DFT results

With B3PW91, we obtain for Bi3In3Te5Se (Cm) (remark: doubtful: it includes the strain energy of another functional's geometry) a mixing enthalpy with respect to R3m InBiTe2 and R3m InBiSe2 of 7.906 meV/atom.